Computed values

According to PBEsol, N atoms randomly occupying interstitial sites in cubic iridium (space group Fm-3m, No. 225) (12.0 per 100 lattice sites) has a density of 21.1 g/cm³ and a volume change from the perfect crystal with as many sites (uncertain by 0.5 points or more) of 8.5 %.
According to r²SCAN+rVV10, magnesium-doped tetragonal Hf0.5Zr0.5O2 (space group P42/nmc) with Mg on 3.12% of its cation sites and compensating vacancies on 1.56% of its O sites (stress-free, one quasi-random Zr16Hf15MgO63 cell) has a density of 8.088 g/cm³.
At the r2SCAN level, the amorphous form of TaB2 (without spin) (remark: not checked against measurements; a learned potential made the glass) shows a density of 11.28 g/cm³ and a density of states at the Fermi level of 0.24 states/(eV atom).
At the r²SCAN+rVV10 level, t-phase HfO2 (space group P42/nmc) with 6.25 cation% Y and 6.25 cation% Ta (clamped to the polar phase's (001) plane at 0% biaxial strain, in its own lowest orientation, one quasi-random Hf28Y2Ta2O64 cell) (remark: the tetragonal cell is distorted, and is tetragonal only on average) shows a density of 10.183 g/cm³ and an effective polar phonon frequency of 208 cm-1.
At the r²SCAN+rVV10 level, the P21/c monoclinic phase of HfO2 with Nd dopants at 6.25% of cation sites and charge-neutralizing O vacancies at 1.56% of sites (stress-free, one quasi-random Hf30Nd2O63 cell) shows a density of 9.935 g/cm³ and an effective polar phonon frequency of 335 cm-1.
According to r²SCAN+rVV10, the polar Pca2₁ phase of ZrO2 with 6.25 cat.% Sr and compensating vacancies on 3.12% of O sites ((111) film at -2% biaxial strain, one quasi-random Zr30Sr2O62 cell) has a density of 5.990 g/cm³ and an effective polar phonon frequency of 287 cm-1.
According to PBEsol, antisite mixing between the sublattices of hexagonal Al3Ir (space group P63/mmc, No. 194) (long-range order parameter 0.75, where 1 is ordered and 0 random) (remark: the perfect host distorts too; the lattice partly rebuilt itself on relaxing) has a density of 7.27 g/cm³ and a volume change from the perfect crystal with as many sites (uncertain by 0.5 points or more) of 2.3 %.
According to r²SCAN+rVV10, Mg and Zr co-doped wurtzite AlN (12.5% and 12.5% of cation sites, respectively) (stress-free, one quasi-random Al36Mg6Zr6N48 cell) has a density of 3.612 g/cm³, an effective polar phonon frequency (perpendicular to c) of 618 cm-1 and an effective polar phonon frequency (along c) of 490 cm-1.
According to r²SCAN+rVV10, tetragonal (P42/nmc) Hf0.5Zr0.5O2 with La on 12.5% of the cation sites and compensating vacancies on 3.12% of the O sites (clamped to the polar phase's (001) plane at -2% biaxial strain, in its own lowest orientation, one quasi-random Hf14Zr14La4O62 cell) (remark: the tetragonal cell is distorted, and is tetragonal only on average) has a density of 8.145 g/cm³ and an effective polar phonon frequency of 253 cm-1.
At the r²SCAN+rVV10 level, Mg and Ta co-doped wurtzite AlN (8.33% and 4.17% of cation sites, respectively) (stress-free, one quasi-random Al42Mg4Ta2N48 cell) shows a density of 3.668 g/cm³, an effective polar phonon frequency (perpendicular to c) of 656 cm-1 and an effective polar phonon frequency (along c) of 591 cm-1.
At the rev-vdW-DF2 level, solid Zr(C13H14)(OMe)(Me) (C13H14 has SMILES CC(C)(c1ccc[cH-]1)c1ccc[cH-]1) (molecular crystal, space group P21/c, 4 formula units per primitive cell) shows a density of 1.524 g/cm³ and a lattice constant along the unique axis of 14.198 Å.
At the r²SCAN+rVV10 level, cadmium-doped tetragonal Hf0.5Zr0.5O2 (space group P42/nmc) with Cd on 3.12% of its cation sites and compensating vacancies on 1.56% of its O sites (stress-free, one quasi-random Zr16Hf15CdO63 cell) shows a density of 8.184 g/cm³ and an effective polar phonon frequency of 177 cm-1.
At the rev-vdW-DF2 level, solid W(C5Me5)(CF3)(CO)3 (CF3 has SMILES F[C-](F)F) (molecular crystal, space group Pna21, 4 formula units per primitive cell) shows a density of 2.120 g/cm³, a shortest lattice constant of 9.058 Å, a middle lattice constant of 9.739 Å and a longest lattice constant of 16.766 Å.
According to PBEsol, randomly distributed Rh vacancies in orthorhombic rhodium silicide (space group Pnma, No. 62) (3.0 per 100 lattice sites, or 6% of the Rh sites) has a density of 7.79 g/cm³ and a volume change from the perfect crystal with as many sites (uncertain by 0.5 points or more) of -1.5 %.
According to r²SCAN+rVV10, the polar Pca2₁ phase of Hf0.5Zr0.5O2 with 6.25 cat.% Ca and compensating vacancies on 3.12% of O sites (stress-free, one quasi-random Hf15Zr15Ca2O62 cell) has a density of 7.849 g/cm³ and an effective polar phonon frequency of 301 cm-1.
At the r²SCAN+rVV10 level, P21/c ZrO2 co-doped with 3.12% La on the cation sublattice and 1.56% F on the anion sublattice (stress-free, one quasi-random Zr31LaO63F cell) shows a density of 5.848 g/cm³ and an effective polar phonon frequency of 341 cm-1.
At the r²SCAN+rVV10 level, polar orthorhombic (Pca21) Hf0.5Zr0.5O2 with In on 18.8% of the cation sites and compensating vacancies on 4.69% of the O sites (stress-free, one quasi-random Hf13Zr13In6O61 cell) (remark: the polar phase is strongly distorted; a more distorted form of the stress-free polar phase is lower) shows a density of 7.968 g/cm³ and an effective polar phonon frequency of 274 cm-1.
According to rev-vdW-DF2, solid Zr(C8H14NO2)2(OiPr)2 (C8H14NO2 has SMILES CCN(CC)C(=O)C=C(C)[O-]) (molecular crystal, space group P21/c, 4 formula units per primitive cell) has a density of 1.334 g/cm³ and a lattice constant along the unique axis of 15.772 Å.
At the PBEsol level, randomly distributed Os vacancies in tetragonal Os2Al3 (space group I4/mmm, No. 139) (6.0 per 100 lattice sites, or 15% of the Os sites) shows a density of 9.93 g/cm³ and a volume change from the perfect crystal with as many sites (uncertain by 0.5 points or more) of -0.8 %.
According to r²SCAN+rVV10, B-doped wurtzite Al0.75Sc0.25N with B on 12.5% of cation sites (stress-free, one quasi-random Al30Sc12B6N48 cell) has a density of 3.354 g/cm³, an effective polar phonon frequency (perpendicular to c) of 579 cm-1 and an effective polar phonon frequency (along c) of 494 cm-1.
According to r²SCAN+rVV10, wurtzite AlN with Ca on 8.33% of the cation sites and Hf on 8.33% of the cation sites (stress-free, one quasi-random Al40Ca4Hf4N48 cell) has a density of 4.055 g/cm³, an effective polar phonon frequency (perpendicular to c) of 618 cm-1 and an effective polar phonon frequency (along c) of 541 cm-1.
At the PBEsol level, H atoms randomly occupying interstitial sites in tetragonal copper dialuminide (space group I4/mcm, No. 140) (2.9 per 100 lattice sites) shows a density of 4.45 g/cm³ and a volume change from the perfect crystal with as many sites (uncertain by 0.5 points or more) of 0.9 %.
According to r²SCAN+rVV10, the P21/c monoclinic phase of Hf0.5Zr0.5O2 with Ca dopants at 3.12% of cation sites and charge-neutralizing O vacancies at 1.56% of sites (stress-free, one quasi-random Zr16Hf15CaO63 cell) has a density of 7.721 g/cm³ and an effective polar phonon frequency of 345 cm-1.
At the rev-vdW-DF2 level, solid Al2(C4H11N2)2(Me)4 (C4H11N2 has SMILES CC(C)(C)N[NH-]) (molecular crystal, space group Pca21, 4 formula units per primitive cell, hypothetical packing copied from the Ga analogue, an ordered model of a disordered crystal) shows a density of 1.081 g/cm³, a shortest lattice constant of 6.337 Å, a middle lattice constant of 11.636 Å and a longest lattice constant of 24.036 Å.